Simulation summary

Crystal, System, Functional, Remark, ⁷¹Ga QCC (C_Q) [MHz], EFG asymmetry parameter η
glassy InGaZnO4, "Ga atom (neighbours O at 1.86, 1.87, 1.92 and 1.93 Å; nearest metal Zn at 2.98 Å; 2.33 Å from the defect) at an O vacancy (charge +2; the missing O was bonded to 2 Ga and 1 Zn; nearest metals Ga at 2.3 Å, Zn at 2.6 Å, Ga at 3.0 Å, Ga at 3.4 Å and Zn at 3.4 Å)", HSE06 on r2SCAN geometries, such values missed their lab check; a learned potential made the glass, 53.3, 0.29